DFT results

Compound & Case & Functional & Remark & q (stable for all EF in the 4H-SiC gap) [e] \\
\hline
C on Si's site near the interface of SiO2 on 4H-SiC(11-20) & 4.8 Å into the amorphous SiO2 from interface 2, at a site bonded to 4 O & HISS & one site in one model; shallow levels aren't counted & 0.00 \\